DFT results

1. VMnCoNi (Pmmm): PBEsol (remark: doubtful) min. optical phonon freq. at Γ (imag. as negative) 199.2 cm^-1
2. Ni3Ag6In2 (C2/m): MACE-MPA-0 (machine-learned potential) min. optical phonon freq. at Γ (imag. as negative) 43.03 cm^-1
3. Li3AuCl4 (R3m): PET-MAD-S 1.6+D3(BJ) (machine-learned potential) min. optical phonon freq. at Γ (imag. as negative) -85.29 cm^-1
4. ZrSiS (P4/nmm): vdW-DF min. optical phonon freq. at Γ (imag. as negative) 119.0 cm^-1